First-principles data

| compound | symmetry | case | method | result |
|---|---|---|---|---|
| gallium arsenide GaAs | - | carbon–carbon defect pair (CAs–CAs) | r2SCAN meta-GGA | energy of the lowest-lying structure found with net charge -2 and pair distance 5.67 Å, referenced to the closest pair -0.23 eV |
| diamond-cubic Ge | Fd-3m | As on Ge's site next to B on Ge's site | r2SCAN meta-GGA | energy of the lowest-lying structure found with net charge 0 and pair distance 4.01 Å, referenced to the closest pair -0.01 eV; energy of the lowest-lying structure found with net charge 0 and pair distance 4.71 Å, referenced to the closest pair 0.02 eV; energy of the lowest-lying structure found with net charge 0 and pair distance 5.68 Å, referenced to the closest pair 0.06 eV |
| low quartz (SiO₂) | - | fluorine–carbon defect pair (FO–CSi) | r2SCAN meta-GGA | energy of the lowest-lying structure found with net charge +1 and pair distance 3.53 Å, referenced to the closest pair 2.18 eV; energy of the lowest-lying structure found with net charge +1 and pair distance 3.62 Å, referenced to the closest pair 2.09 eV |
| gallium nitride GaN | - | vacancy–oxygen defect pair (VGa–ON) | r2SCAN meta-GGA | energy of the lowest-lying structure found with net charge -2 and pair distance 3.23 Å, referenced to the closest pair 1.26 eV; energy of the lowest-lying structure found with net charge -2 and pair distance 3.73 Å, referenced to the closest pair 1.35 eV; energy of the lowest-lying structure found with net charge -2 and pair distance 3.74 Å, referenced to the closest pair 1.36 eV; energy of the lowest-lying structure found with net charge -2 and pair distance 4.54 Å, referenced to the closest pair 1.38 eV |
| baddeleyite (ZrO₂) | - | vacancy–strontium defect pair (VO–SrZr) | r2SCAN meta-GGA | energy of the lowest-lying structure found with net charge 0 and pair distance 3.61 Å, referenced to the closest pair 0.89 eV; energy of the lowest-lying structure found with net charge 0 and pair distance 3.75 Å, referenced to the closest pair 1.23 eV; energy of the lowest-lying structure found with net charge 0 and pair distance 3.96 Å, referenced to the closest pair 1.02 eV; energy of the lowest-lying structure found with net charge 0 and pair distance 4.31 Å, referenced to the closest pair 1.18 eV; energy of the lowest-lying structure found with net charge 0 and pair distance 4.57 Å, referenced to the closest pair 1.13 eV; energy of the lowest-lying structure found with net charge 0 and pair distance 4.81 Å, referenced to the closest pair 1.02 eV |
| Si | - | tin–carbon defect pair (SnSi–CSi) | r2SCAN meta-GGA | energy of the lowest-lying structure found with net charge 0 and pair distance 3.85 Å, referenced to the closest pair 0.24 eV; energy of the lowest-lying structure found with net charge 0 and pair distance 4.52 Å, referenced to the closest pair 0.36 eV; energy of the lowest-lying structure found with net charge 0 and pair distance 5.45 Å, referenced to the closest pair 0.32 eV |
| 2H-MoS2 | P63/mmc | F on S's site next to O on S's site | r2SCAN meta-GGA | energy of the lowest-lying structure found with net charge +1 and pair distance 4.44 Å, referenced to the closest pair 0.38 eV; energy of the lowest-lying structure found with net charge +1 and pair distance 4.77 Å, referenced to the closest pair 0.28 eV |
| monoclinic Ga₂O₃ | - | titanium–carbon defect pair (TiGa–CO) | r2SCAN meta-GGA | energy of the lowest-lying structure found with net charge -1 and pair distance 3.64 Å, referenced to the closest pair 0.11 eV |